## Sn6TeS2Se3 [Cm]
PBE results
calculated band gap: 0.00 eV